At the DFT-HSE06 level, Ba on Hf's site next to N on O's site in monoclinic HfO2 (space group P21/c) (charge +2, spin 1/2, on the O site with 3 Hf at a mean 2.08 Å, about C1 symmetry, nucleus: Hf with 7 O at 2.06 to 2.23 Å and 1 N at 2.67 Å, 2.67 Å from the atom with the most spin) (remark: the isotropic part lacks core polarization) shows an isotropic ¹⁷⁷Hf hyperfine coupling a of 9.53 MHz and an axial ¹⁷⁷Hf hyperfine coupling b (A∥ = a + 2b) of 2.17 MHz.